Calculated properties

Task: estimate the HSE06 at r2SCAN's lattice result for a vacancy of In next to interstitial H in InGaZnO4 [P2/m] (Ga and Zn ordered in rows, charge -2, Cs symmetry).
Answer: H-O bond distance at the defect site 0.971 Å

Task: estimate the RPBE at r2SCAN's lattice result for a pair made of an interstitial F atom and an interstitial H atom in monoclinic zirconium oxide (defect charge +1, C1 point symmetry).
Answer: H-O bond distance at the defect site 0.976 Å, H···O distance from the defect H atom to the nearest acceptor it points toward 1.893 Å and d_min(F–O) at the defect 2.202 Å

Q: What does RPBE at r2SCAN's lattice give for a pair made of an As-on-Si substitution and an interstitial H atom in α-quartz silicon dioxide (defect charge 0, C1 point symmetry)?
A: The H-O bond distance at the defect site is 0.978 Å and the H···O distance from the defect H atom to the nearest acceptor it points toward is 1.737 Å.

Task: estimate the RPBE at r2SCAN's lattice result for interstitial H in anatase TiO2 [I41/amd] (charge +1, Cs symmetry).
Answer: H-O bond distance at the defect site 0.980 Å and H···O distance from the defect H atom to the nearest acceptor it points toward 2.136 Å

Task: estimate the r²SCAN result for an interstitial H atom in HfZrO4 (hafnium zirconate) [Pc] (polar orthorhombic polymorph, Hf/Zr ordered in alternate (001) layers, net charge +1, local symmetry C1).
Answer: H-O bond distance at the defect site 0.974 Å, H···O distance from the defect H atom to the nearest acceptor it points toward 1.99 Å and net μ_spin 0 μB

Q: What does RPBE at r2SCAN's lattice give for interstitial H next to interstitial O in HfO2 [Pca21] (charge +1, at a 3-fold site of O, C1 symmetry) (remark: the structure may be metastable in r2SCAN)?
A: The H-O bond distance at the defect site is 0.977 Å, the H···O distance from the defect H atom to the nearest acceptor it points toward is 2.09 Å and the O–O bond length at the defect is 1.462 Å.

Task: estimate the r²SCAN result for a pair made of a Ga-on-Ge substitution and an interstitial H atom in rutile germanium oxide (defect charge 0, C1 point symmetry).
Answer: H-O bond distance at the defect site 0.984 Å, H···O distance from the defect H atom to the nearest acceptor it points toward 1.952 Å and net μ_spin 0 μB

Task: estimate the r²SCAN result for a pair made of an Y-on-Hf substitution and an interstitial H atom in hafnon (hafnium orthosilicate) (defect charge 0, C1 point symmetry).
Answer: H-O bond distance at the defect site 0.991 Å, H···O distance from the defect H atom to the nearest acceptor it points toward 1.913 Å and net μ_spin 0 μB

Task: estimate the r²SCAN result for a pair made of an In-on-Ga substitution and an interstitial H atom in monoclinic gallia (net charge +1, gallium site of coordination number 6, defect symmetry C1).
Answer: H-O bond distance at the defect in the 80-site cell with one k-point 0.997 Å, r(H···O) (defect H to nearest acceptor it faces, 80-site cell, 1×1×1 k-mesh) 1.728 Å and net μ_spin 0 μB